compound	symmetry	case	method	remark	result
SrP	P-6m2	-	r²SCAN	-	energy of formation -1.2 eV per atom
Sr4CaS5	I4/mmm	-	mBEEF	-	energy of formation -2.4 eV per atom
Ca4SeS5	Cm	on the lattice of Ba4SeS5	DD-PBE0	doubtful: a control may not isolate what it is meant to, or may not be quite as described	calculated smallest direct gap 3.179 eV
Lu3NbO7	Cmcm	-	optB86b-vdW	doubtful: it includes the strain energy of another functional's geometry	energy of formation -3.5 eV per atom